Computed values

## low-density non-crystalline InGaZnO4 (mass density 5.53 g/cm³), In atom (with a share of the trapped electrons; neighbours O at 2.02, 2.21 and 2.32 Å; nearest metal Zn at 2.43 Å; 2.98 Å from the defect) at an O vacancy holding one H (charge -1; as H on metal; the missing O was bonded to 3 In and 1 Ga; nearest metals Ga at 1.9 Å, In at 2.6 Å, In at 2.7 Å, In at 3.1 Å and Ga at 3.2 Å)
HSE06 on r2SCAN geometries results
remark: such values missed their lab check, which had only other elements; a learned potential made the glass; metals trap two of the electrons, and in HSE06 such forms are almost never as stable as charge +1; includes a lasting rearrangement of the glass
C_Q(¹¹⁵In): -594 MHz
asymmetry parameter η of the electric field gradient tensor: 0.17

## Sn_Hf in free-standing monolayer 1T-HfS2
HSE results
stable charge state at midgap Fermi level: 0.00 e
highest accessible stable charge state q: 0.00 e
minimum stable defect charge q_min: -1 e

## amorphous In-Ga-Zn oxide (In:Ga:Zn = 2:1:1), O atom (bonded to 2 In, 1 Ga and 1 Zn; 3.46 Å from the defect) at an O vacancy holding one H (charge +1; as H on metal; the missing O was bonded to 2 In and 2 Zn; nearest metals Zn at 2.0 Å, In at 2.2 Å, In at 2.2 Å, Zn at 2.5 Å and Zn at 3.5 Å)
r²SCAN results
remark: not checked against measurements; a learned potential made the glass; without the cell's charged background, about 0.2 eV higher per unit of positive charge; with the core hole its sign may differ
initial-state chemical shift of the O 1s binding energy from its mean in the defect-free film: 0.60 eV
O 1s binding energy shift without final-state effects, relative to the same atom in the absence of the defect: 0.21 eV

## gas-phase dissociative ionization e⁻ + RuCpCl(CO)2 → RuCpCl(CO)⁺ + CO + 2 e⁻
ωB97M-V//ωB97X-D3(BJ) results
remark: not checked against measurements
thermochemical reaction threshold ΔE(0 K): 9.31 eV

## RuCp2 on bare Ti(0001), coverage 0.84 per nm², reacted: split into RuC10H8 (on Ti) and 2 × H (on Ti), 1 Ru-C and 2 C-H bonds opened
r2SCAN+rVV10 results
remark: this method missed its lab check; the slab's magnetism is unchecked; the slab's magnetism is probably much exaggerated; other products may be lower
reaction energy for chemisorption from the gas, with reaction at the surface (negative = exothermic): -5.96 eV

## Cl atom loss from gaseous NbFCl3 to form NbFCl2
CCSD(T)//ωB97X-D3(BJ) results
remark: not checked against measurements
bond dissociation energy D_0: 4.02 eV

## ZrSiO4 in non-crystalline form, reaction Si-O + H2O → Si-OH + H-O of one molecule with one Si-O bond, at one 1.64 Å bond picked for a low transition state, with the attacked Si bonded to 4 O, and the leaving O to 1 Si and 2 Zr at angles of 100° and 137° to the bond, in the product
r2SCAN+rVV10 results
remark: a learned potential made the glass; other bonds change too; the attacked bond doesn't fully break
atoms-in-molecules (AIM) charge on the Si undergoing attack: 3.24 e
atoms-in-molecules (AIM) net charge of the leaving oxygen: -1.42 e
QTAIM charge of the molecule's O atom: -1.44 e
Bader charge on the transferred H atom: 0.65 e

## polar orthorhombic (Pca21) HfO2 with Ce on 6.25% of the cation sites, (111) film at -3% biaxial strain, one quasi-random Hf30Ce2O64 cell
r2SCAN+rVV10 results
mean q_B(Ce): 2.41 e
mean q_B(Hf): 2.72 e
mean q_B(O): -1.35 e

## Y-Nb co-doped m-HfO2 (P21/c), 6.25 cat% Y and 6.25 cat% Nb, no applied stress, one SQS realization with cell contents Hf28Y2Nb2O64
r2SCAN+rVV10 results
mean strain-clamped static permittivity, electronic plus ionic: 18.3
lowest principal low-frequency permittivity at constant strain, electronic plus ionic: 14.8
intermediate principal clamped static permittivity ε^S: 19.3
largest principal static ε_r at constant strain: 20.9

## reaction Ti(N(CH3)2)4* → Ti(CH3NCH2)(N(CH3)2)3* + H* on Si-terminated C49-TiSi2(021) (axes a < c < b)
r2SCAN+rVV10//rev-vdW-DF2 results
remark: this method puts whole depositions too far uphill
ΔE_rxn (species adsorbed separately): -0.81 eV

## zinc-blende SiGe, C atom occupying a Si lattice site paired with a Si vacancy, an ordered alloy, charge -1, spin 1/2, about Cs symmetry, nucleus: Ge with 1 C at 2.09 Å and 2 Si at 2.50 to 2.51 Å, 3.53 Å from the atom with the most spin
HSE results
remark: the ground state is unsure; may be spin-contaminated
integrated spin magnetization in the atom's Voronoi volume: -0.235 electrons
net s-electron spin within the atom's projector augmented-wave sphere: -0.042 electrons
site-projected net spin of p character (PAW sphere): -0.106 electrons
d-orbital spin population in the atom's PAW sphere: 0.002 electrons

## gas-phase dissociative ionization e⁻ + Nb(NtBu)H → NbH + NtBu⁺ (rearranged) + 2 e⁻
PBE0-D3(BJ)//ωB97X-D3(BJ) results
remark: not checked against measurements
thermochemical reaction threshold ΔE(0 K): 11.15 eV

## gas-phase negative ion formation via e⁻ + CoI(CO)2 → Co(CO)2 + I⁻
CCSD(T)//ωB97X-D3(BJ) results
remark: not checked against measurements
thermochemical reaction threshold ΔE(0 K): -0.44 eV

## interstitial H in amorphous In-Ga oxide (In:Ga = 1:5), charge +1, as a hydroxyl whose O is bonded to Ga at 1.89 Å, Ga at 1.90 Å, with the next O 1.58 Å from H
r²SCAN results
remark: a learned potential made the glass; this method's wavenumbers just missed their lab check
harmonic O–H bond-stretching wavenumber: 2714 cm-1
O–H bond distance: 1.018 angstrom
net Bader charge of H: 0.65 e

## Ti–Ga pair (neutral atoms, isolated), lowest-energy electronic state found
scalar-relativistic r2SCAN results
highest occupied orbital eigenvalue ε_H at 1.2 Å: -3.72 eV
highest occupied orbital eigenvalue ε_H at 1.3 Å: -3.46 eV
highest occupied orbital eigenvalue ε_H at 1.4 Å: -3.15 eV
highest occupied orbital eigenvalue ε_H at 1.5 Å: -2.95 eV
highest occupied orbital eigenvalue ε_H at 1.6 Å: -3.89 eV
highest occupied orbital eigenvalue ε_H at 1.8 Å: -4.04 eV

## Ta–O bond scission in TaO(OH)2-OTaO(OH)2, a molecular model of Ta2O5, via acidic hydrolysis with H3O⁺ in water, 1 further explicit water, etchant at 1 mol/L, hydrolysis
PBE0-D3(BJ)/SMD//B3LYP-D4 results
remark: this method missed its lab check; includes the metal's uptake of water; the metal may hold too few waters; with so few waters the separated reactants lie too high, so the etchant seems too reactive; forms with a further bridge, which can be much lower, were left out
G(reactant complex) − G(separated reactants) at 25 °C: -42.2 kJ/mol
ΔG of the product complex vs. separated reactants (25 °C): 3.4 kJ/mol

## bare TiN(100), reaction MoO2Cl2 → MoO2Cl* + Cl* at a full inhibitor layer of HCOOH (bound by HCOOH → CHO2* + ½ H2; 5.6 per nm²), 1.78 nm² cell
optB88-vdW//r2SCAN+rVV10 results
remark: not checked against measurements; other bonds change too; the inhibitors move aside, over an unknown barrier
reaction energy with the products still adsorbed, referenced to the separated reactants: -0.04 eV

## surface reaction H2* + F* → HF* + H* on the Si-terminated TaSi2(10-12) surface
harmonic transition-state theory on r2SCAN+rVV10//rev-vdW-DF2 results
remark: the same calculation in rev-vdW-DF2 missed its lab check on barriers; DFT didn't follow the whole path
log10 of the forward reaction rate per site in s⁻¹ at unit coverages and 200 °C: -1.8
log10 of the forward reaction rate per site in s⁻¹ at unit coverages and 300 °C: 0.0
log10 of the forward reaction rate per site in s⁻¹ at unit coverages and 400 °C: 1.3
log10 of the site-normalized backward rate constant in s⁻¹ at unit coverages, 300 °C: 7.8

## a-Al2O3 with a surface OH coverage of 7.2 per nm², reaction C3H9OSi* + H* → C3H10OSi at a full inhibitor layer of chlorotrimethylsilane (bound by SiMe3Cl + H* → SiC3H9* + HCl; 2.7 per nm²), 1.11 nm² surface unit cell
optB88-vdW//r2SCAN+rVV10 results
remark: r2SCAN+rVV10 missed its lab check on layers' densities and losses; one patch of a glass that a learned potential made; the slab has a lower form
ΔE‡: 0.39 eV
reaction energy ΔE, products in the adsorbed state: 0.24 eV
reaction energy including product desorption: 1.38 eV
desorption energy of the gaseous by-product: 1.14 eV

## gas-phase negative ion formation via e⁻ + PdOF → PdO + F⁻
PBE0-D3(BJ)//ωB97X-D3(BJ) results
remark: not checked against measurements
thermochemical reaction threshold ΔE(0 K): 0.54 eV

## WOI* → WO* + I* on W(110)
r2SCAN+rVV10//rev-vdW-DF2 results
remark: the same calculation in rev-vdW-DF2 missed its lab check
forward activation barrier from the adsorbed reactant: 0.27 eV

## a-InGaZnO (In:Ga:Zn = 2:1:2), O atom (neighbours Ga at 1.97 Å (which has 3 O), Zn at 2.01 Å (4 O), In at 2.15 Å (4 O), In at 2.32 Å (6 O); 2.5 Å from the defect) at an O vacancy (charge 0; the missing O was bonded to 1 In, 1 Ga and 1 Zn; nearest metals Ga at 1.5 Å, Zn at 1.6 Å, In at 2.2 Å, Zn at 3.3 Å and Zn at 3.4 Å), spectral broadening 1 eV, measured ZnO peak used as the energy calibration standard
r2SCAN with half a core hole results
remark: not checked against measurements; a learned potential made the glass
O K-edge absorption cross section at the 1st of 3 peaks: 0.46 Mb
peak absorption cross section at the oxygen K edge (2nd peak out of 3): 1.03 Mb
absolute height of the 3rd of 3 oxygen K-edge absorption peaks: 1.17 Mb

## the reaction CH3CCHC(CH3)O* → CH3CCHCCH3* + O* on Al/Ir-terminated IrAl(110)
rev-vdW-DF2 results
remark: this method missed its lab check
forward activation barrier from the adsorbed reactant: 0.48 eV

## Hf6CoBi2 (space group P-62m), r2SCAN-optimized geometry
r2SCAN + SOC + Boltzmann transport with a constant mean free path results
remark: the same calculation in r2SCAN missed its lab check; so anisotropic that a polycrystal's value can lie far from the mean
295 K ordinary Hall coeff. (low field, B along a, − for electrons, + for holes): -2.17 ×10⁻¹⁰ m³/C
normal Hall coefficient at 295 K in a weak magnetic field parallel to c (negative for n-type conduction): 41.0 ×10⁻¹⁰ m³/C
ordinary R_H at 295 K (low-field limit, directional average, negative if electron-like): 12.2 ×10⁻¹⁰ m³/C